LaMnSbO in P4/nmm by r2SCAN -> antimony 5s occupation number per atom 1.7, normalized first moment of the occupied Sb 5s projected density of states about the VBM -9.41 eV, antimony 5p occupation number per atom 4.2, normalized first moment of the occupied Sb 5p projected density of states about the VBM -2.41 eV, oxygen 2p occupation number per atom 4.7, normalized first moment of the occupied O 2p projected density of states about the VBM -4.04 eV
C<sub>6</sub>H<sub>8</sub>O<sub>6</sub> in P2<sub>1</sub> by r2SCAN+rVV10 -> average QTAIM atomic volume of C 5.9 Å³, average QTAIM atomic volume of H 4.0 Å³, average QTAIM atomic volume of O 14.8 Å³